{"formula": "thermal ALD of ZrSi2 on Si-terminated ZrSi2(021) (axes c < a < b) from ZrI4, then SiH3CH3", "case": "doses: 10 Pa for 2 s then 100 Pa for 10 s, with 5 s purges", "xc": "a mean-field microkinetic model on r²SCAN+rVV10//rev-vdW-DF2 (worse than guessing on published processes)", "remark": "this model missed its lab check; saturation is unsure, as dense layers rebuild the surface; no growth of ZrSi2, with solid C favoured; that may be false, as this functional puts deposition too far uphill", "net growth per cycle (GPC) of Si at 300 °C [atoms/nm²]": 0.00, "net growth per cycle (GPC) of Zr at 300 °C [atoms/nm²]": 0.00}
{"formula": "thermal AB-cycle ALD of MoSi2 (A = MoF5, B = SiH4) on Si-terminated tetragonal MoSi2(112)", "case": "doses: 10 Pa for 2 s then 100 Pa for 10 s, with 5 s purges", "xc": "a mean-field microkinetic model on optB88-vdW//rev-vdW-DF2 (worse than guessing on published processes)", "remark": "this model missed its lab check; growth from the precursor alone may be false; saturation is unsure, as dense layers rebuild the surface; unlimited, CVD-like growth from an endless supply of gas, off the film's composition; the outcome rests on a by-product's vapour pressure, which is very unsure", "net growth per cycle (GPC) of Si at 200 °C [atoms/nm²]": 0.016}